Calculated properties

- orthorhombic P2O [Cmce, #64]: rev-vdW-DF2 density 2.45 g/cm³, energy above competing phases 466 meV/atom, states at Fermi level 0.19 per eV per atom
- rhombohedral Zn3Ge2Te5 [R3m, #160]: HSE06 hybrid DFT calculated least direct gap 1.60 eV, calculated band gap with spin-orbit coupling 1.36 eV
- hexagonal LiMgTa2HO4 [P-6c2, #188]: r2SCAN meta-GGA volume 11 Å³/atom
- trigonal ThHfGe2C12 [P3m1, #156]: DFT (PBEsol) energy of formation 0.9 eV/atom
- Al2BiP [I-42d]: r2SCAN+rVV10 density 4.81 g/cm³, energy above competing phases 66 meV/atom, cohesive energy 3.69 eV/atom
- cubic LiCo2 [Fd-3m, #227]: r2SCAN meta-GGA volume 13 Å³/atom
- Sc11TiO16 [I4/mmm]: r2SCAN, for the best-conducting or the mean polarisation energy of the lowest plasmon for the best-conducting or the mean polarisation 2.21 eV
- cubic FeCo2Ni [Fm-3m, #225]: r2SCAN meta-GGA volume 11 Å³/atom